Simulation summary

Calculations on the reaction Sn-O-H* + GaMe3 → Sn-O-GaMe2* + CH4 (next cycle's ligand exchange; following O-H* + SnCl4 → O-SnCl3* + HCl and then O-SnCl3* + H2O → O-SnCl2(OH)* + HCl and then O-SnCl2(OH)* + H2O → O-SnCl(OH)2* + HCl and then O-SnCl(OH)2* + H2O → O-Sn(OH)3* + HCl; the grafted Sn is bonded to one O and one OH of the surface) on low-cristobalite SiO2(101) carrying 4.9 single (Q³) SiOH groups per 100 Å² (1.63 nm² supercell) with r2SCAN+rVV10 (remark: the starting surface has a lower form) yield a highest occupied level of the slab (after the step, with any gaseous product gone, relative to vacuum) of -6.47 eV, a lowest unoccupied level of the slab (after the step, with any gaseous product gone, relative to vacuum) of -2.83 eV and a change in the cell's outward dipole (after the step, with any gaseous product gone, from the surface before the step) of -0.03 e Å.